First-principles data

1. tetragonal Pd2CaGe2 (I4/mmm), (100) surface plane, t_film = 8.7 Å: MACE-MPA-0 (machine-learned potential) surface formation energy 0.88 J/m2
2. hexagonal cesium graphite (CsC8) (P6/mmm), (10-10) surface plane, t_film = 17.2 Å: GGA-PBEsol surface formation energy 2.60 J/m2
3. monoclinic Si3GeC2O4 (C2), sheet, 1 monolayer: LDA (remark: doubtful: it includes the strain energy of another functional's geometry) formation energy -1.47 eV/atom
4. MnCoAlSi (F-43m): MACE-MPA-0 (machine-learned potential) G_VRH 95.77 GPa, E_VRH 244.9 GPa, elastic stiffness constant C11 279.8 GPa, elastic stiffness constant C12 136.8 GPa, elastic stiffness constant C44 116.5 GPa, Poisson's ratio (Voigt–Reuss–Hill average) 0.279
5. orthorhombic Be2CaGe2 (Cmme), lead-on-germanium substitution (Pb(Ge)) (4-fold site), sublattice concentration 1/12: GGA-PBE lattice parameter along the a axis 5.781 Å, lattice constant b 5.774 Å, unit-cell edge length c 9.905 Å, average distance from the dopant site to its 4 nearest neighbors 2.576 Å, change in average atomic volume 3.037 %
6. orthorhombic TiHfSi2 (Pmn2_1): PET-OMat-S (machine-learned potential) formation energy -0.78 eV/atom
7. 1T-tantalum disulfide: PET-OMat-S (machine-learned potential) (remark: doubtful: it includes the strain energy of another functional's geometry) formation energy -1.02 eV/atom [measured: TaS2 (hexagonal): formation enthalpy = -354 kJ/mol (298 K)]
8. tetragonal Al2InSb3 (I-4m2), (100) surface plane, t_film = 8.9 Å: r²SCAN CBM depth below vacuum 3.98 eV